First-principles data

With DFT-r2SCAN, we obtain for Ca3IrO6 [No. 148] a total magnetic moment per atom of 0.00 μB/atom.
With rev-vdW-DF2, we obtain for Sn2Se3 [P-3m1] a total magnetic moment per atom of 0.00 μB/atom.